Calculated properties

When La on Hf's site next to interstitial H in HfZrO4 (space group Pc) (polar orthorhombic phase, Hf and Zr in alternate (001) planes, charge -2, C1 symmetry, local vibrational mode: the highest of 3) is calculated with r²SCAN, the H→D isotope shift of the defect's harmonic vibrational frequency is -419.6 cm^-1 and the ν(H)/ν(D) (harmonic, H → D at the defect) is 1.398.

When the nitrogen-zinc pair (N_O–Znᵢ) in wurtzite zinc monoxide (charge +1, C1 symmetry, local vibrational mode: the highest of 3 found about its light atoms, mainly a stretch of Zn-N) is calculated with r²SCAN (remark: its lab check passed, but had no case like this), the isotopic shift in harmonic frequency on replacing the defect's ¹⁴N with ¹⁵N is -17.3 cm^-1.

We ran r²SCAN on Be on Ga's site next to interstitial Li in zinc-blende GaAs (space group F-43m) (charge 0, C3v symmetry, local vibrational mode: the highest of 4) (remark: may depend on the cell's size and k-points) and found that its harmonic frequency shift on replacing the defect's ⁷Li with ⁶Li is 3.4 cm^-1.

We ran r²SCAN on the molybdenum-oxygen pair (Mo_In–Oᵢ) in bixbyite indium sesquioxide (space group Ia3̄, cubic) (charge +1, C1 symmetry, local vibrational mode: the 5th highest of 6, mostly of atoms other than the defect's O) (remark: its lab check passed, but had no case like this; may lie within the host's longitudinal optical band) and found that its isotopic shift in harmonic frequency when the defect's ¹⁶O is replaced by ¹⁸O is -2.8 cm^-1.

When the phosphorus-nitrogen pair (P_Si–Nᵢ) in 4H-carborundum (4H polytype, charge +1, C1 symmetry, local vibrational mode: the 3rd highest of 4) is calculated with r²SCAN (remark: may lie within the host's longitudinal optical band), the isotopic shift in harmonic frequency on replacing the defect's ¹⁴N with ¹⁵N is -24.0 cm^-1.

When the antimony-fluorine pair (Sb_Si–Fᵢ) in zinc-blende Si₀.₅Ge₀.₅ (an ordered alloy, charge 0, Cs symmetry, local vibrational mode: the 3rd highest of 5 found about its light atoms, in a phonon gap) is calculated with r²SCAN (remark: its lab check passed, but had no case like this; the defect has a further local mode, which wasn't calculated), the ²⁸Si→³⁰Si isotope shift of the harmonic frequency for one Si atom 1.84 Å from the defect's F is -1.0 cm^-1.

When the indium-lithium pair (In_Zn–Li_Zn) in zinc-blende ZnSe (space group F4̄3m, cubic) (charge 0, Cs symmetry, local vibrational mode: the highest of 3) is calculated with r²SCAN, the harmonic frequency shift on replacing the defect's ⁷Li with ⁶Li is 30.5 cm^-1.

When the manganese-silicon pair (Mn_Ga–Si_Ga) in wurtzite gallium mononitride (space group P6₃mc, hexagonal) (charge +1, Cs symmetry, local vibrational mode: the 3rd highest of 8) is calculated with r²SCAN (remark: may lie within the host's longitudinal optical band), the Δω_harm (²⁸Si→³⁰Si at defect Si) is -3.9 cm^-1.

When N on O's site next to a vacancy of La in hexagonal La2O3 (space group P-3m1) (charge +1, at a 4-fold site of O, C1 symmetry, local vibrational mode: the highest of 3) is calculated with r²SCAN (remark: its lab check passed, but had no case like this), the isotopic shift in harmonic frequency on replacing the defect's ¹⁴N with ¹⁵N is -19.7 cm^-1.

We ran r²SCAN on interstitial O next to interstitial O in HfO2 (space group Pca21) (charge +2, at a 3-fold site of O, C1 symmetry, local vibrational mode: the 2nd highest of 3, mainly a stretch of O-O) (remark: its lab check passed, but had no case like this) and found that its Δω (¹⁶O → ¹⁸O), harmonic, at a nearby O plus the O with the shortest nearest-neighbor distance of the defect's 3 is -25.7 cm^-1 and its harmonic ¹⁶O → ¹⁸O isotope shift for an O atom 1.47 Å from the defect O atom is -24.5 cm^-1.